Computed values

α-cristobalite SiO2 cut along the (101) plane and hydroxylated to 4.9 Q³ Si–OH groups per nm², etch step (*CH2)SiF(CH3)2 + H2O(g) → *CH3 + SiF(CH3)2(OH)(g) (H2O breaking the last Si-C back bond), periodic slab with a lateral area of 1.63 nm² / RPBE//r2SCAN+rVV10 (remark: r2SCAN+rVV10 missed its lab check on barriers) / E_act (adsorbed reactants → TS) 2.28 eV / transition-state energy relative to the separated reactants 1.97 eV / E(TS) − E(adsorbed products) 2.96 eV